Al4GaP2As3 (No. 8) by mBEEF => directional harmonic mean hole mass ⟨1/mh*⟩⁻¹ 0.382 m₀
Ti2FePtSb2 (No. 122) by PBEsol (remark: doubtful) => directional harmonic mean hole mass ⟨1/mh*⟩⁻¹ 1.348 m₀
ZrPt2Se5Te (No. 8), two-dimensional (2D) nanosheet, 2 layers by optB88-vdW => directional harmonic mean hole mass ⟨1/mh*⟩⁻¹ 0.690 m₀
GeSbTe (No. 52) by r2SCAN+D3(BJ) => directional harmonic mean hole mass ⟨1/mh*⟩⁻¹ 0.699 m₀
In6TeSeF14 (No. 8) by rev-vdW-DF2 (remark: doubtful) => directional harmonic mean hole mass ⟨1/mh*⟩⁻¹ 2.998 m₀
CsLi2BiBr6 (R-3) by r2SCAN-L => directional harmonic mean hole mass ⟨1/mh*⟩⁻¹ 2.439 m₀
MgAl2Te4 (Ama2) by PBEsol => directional harmonic mean hole mass ⟨1/mh*⟩⁻¹ 0.470 m₀
Ge2ZrF8 (No. 12), two-dimensional (2D) nanosheet, 2 layers by vdW-DF2 => directional harmonic mean hole mass ⟨1/mh*⟩⁻¹ 1.753 m₀
SrGeN2 (I-42d) by TASK => directional harmonic mean hole mass ⟨1/mh*⟩⁻¹ 1.450 m₀
Sr2Te5Se (No. 35) by PBEsol => directional harmonic mean hole mass ⟨1/mh*⟩⁻¹ 0.632 m₀, Voigt–Reuss–Hill shear modulus 20.29 GPa, Young's modulus (Voigt–Reuss–Hill average) 50.92 GPa, highest Γ-point phonon frequency of the simulation cell 188.5 cm⁻¹, median of the optical transition energies 2.323 eV, formation energy referenced to the P-421m phases of SrTe3 and SrSe3 36.40 meV/atom
Si3GeC4 (No. 38) by PBEsol => directional harmonic mean hole mass ⟨1/mh*⟩⁻¹ 0.781 m₀, Voigt–Reuss–Hill shear modulus 138.1 GPa, Young's modulus (Voigt–Reuss–Hill average) 336.0 GPa, formation energy referenced to the P42/mnm phases of SiC and GeC 9.633 meV/atom, νH 0.216, estimated Vickers hardness (empirical correlation) 20.86 GPa
CsKSiH6 (No. 216) by LDA => directional harmonic mean hole mass ⟨1/mh*⟩⁻¹ 1.401 m₀
HgZnCd2S4 (No. 38) by PBEsol+D3 => directional harmonic mean hole mass ⟨1/mh*⟩⁻¹ 0.235 m₀
Li4Al3GaSe8 (No. 119) by PBEsol (remark: doubtful) => directional harmonic mean hole mass ⟨1/mh*⟩⁻¹ 0.999 m₀
Sr2NbSbO7 (No. 8) by PBEsol (remark: doubtful) => directional harmonic mean hole mass ⟨1/mh*⟩⁻¹ 1.573 m₀
TeP2O6ClF (No. 143) by HLE16 => directional harmonic mean hole mass ⟨1/mh*⟩⁻¹ 2.927 m₀
Pb6S2TeSe3 (No. 8) by r2SCAN (remark: doubtful) => directional harmonic mean hole mass ⟨1/mh*⟩⁻¹ 0.144 m₀
KPdH (Cmcm) by r2SCAN+SOC (remark: doubtful) => directional harmonic mean hole mass ⟨1/mh*⟩⁻¹ 1.584 m₀
Li2MgZnN2 (No. 160) by LDA => directional harmonic mean hole mass ⟨1/mh*⟩⁻¹ 0.483 m₀
BeZn3SeS3 (No. 160) by r2SCAN => directional harmonic mean hole mass ⟨1/mh*⟩⁻¹ 0.471 m₀, Voigt–Reuss–Hill shear modulus 39.81 GPa, Young's modulus (Voigt–Reuss–Hill average) 102.2 GPa, formation energy referenced to the P-43m phases of BeZn3Se4 and BeZn3S4 8.547 meV/atom, νH 0.284, longitudinal sound velocity vl (polycrystalline) 5.623 km s⁻¹
MgCuAgI4 (No. 82) by GFN1-xTB (tight binding) => directional harmonic mean hole mass ⟨1/mh*⟩⁻¹ 0.941 m₀, Voigt–Reuss–Hill shear modulus 8.15 GPa, Young's modulus (Voigt–Reuss–Hill average) 20.68 GPa, highest Γ-point phonon frequency of the simulation cell 253.7 cm⁻¹, formation energy referenced to the I-42m phases of MgCu2I4 and MgAg2I4 -8.860 meV/atom, νH 0.268
Tl2ZnSnS4 (No. 5) by SCAN+rVV10 => directional harmonic mean hole mass ⟨1/mh*⟩⁻¹ 0.718 m₀
AuI (No. 12), two-dimensional (2D) nanosheet, 4 layers by MS0 (remark: doubtful) => directional harmonic mean hole mass ⟨1/mh*⟩⁻¹ 0.251 m₀
Zn3SiGe2P6 (No. 5) by MN12-SX => directional harmonic mean hole mass ⟨1/mh*⟩⁻¹ 0.244 m₀
CaSb2F12 (C2), sheet, 1 layer by r2SCAN+D3(BJ) (remark: doubtful) => directional harmonic mean hole mass ⟨1/mh*⟩⁻¹ 5.545 m₀
Hf2Zr3S7Se3 (No. 8), two-dimensional (2D) nanosheet, 2 layers by r2SCAN+rVV10 => directional harmonic mean hole mass ⟨1/mh*⟩⁻¹ 0.244 m₀
Ir4Sb4Te3S (No. 146) by TASK => directional harmonic mean hole mass ⟨1/mh*⟩⁻¹ 0.292 m₀
Rb2KTcO4 (No. 82) by WC (remark: doubtful) => directional harmonic mean hole mass ⟨1/mh*⟩⁻¹ 5.309 m₀
Pb5SnSe4S2 (P2/m) by r2SCAN (remark: doubtful) => directional harmonic mean hole mass ⟨1/mh*⟩⁻¹ 0.106 m₀
Y4N2Te3 (No. 12) by r2SCAN => directional harmonic mean hole mass ⟨1/mh*⟩⁻¹ 0.339 m₀
Mo2OsTe4 (No. 2) by r2SCAN => directional harmonic mean hole mass ⟨1/mh*⟩⁻¹ 0.562 m₀
Hf2Ni2GaBi (I-42d) by PBEsol => directional harmonic mean hole mass ⟨1/mh*⟩⁻¹ 0.543 m₀